{"formula": "4H-SiC", "case": "C vacancy, 4H polytype, charge +1, spin 1/2, on the quasi-cubic site of C, about Cs symmetry, nucleus: C with 4 Si at 1.85 to 1.90 Å, 1.85 Å from the atom with the most spin, mean of 2 alike", "xc": "HSE06", "smallest-magnitude principal component of the carbon-13 HFC tensor [MHz]": 19.1, "middle principal component of the carbon-13 HFC tensor (ordered by magnitude) [MHz]": 19.2, "principal ¹³C hyperfine coupling constant of largest magnitude [MHz]": 28.8, "part of the ¹³C hyperfine constant a_iso due to core-electron spin polarization [MHz]": -2.76}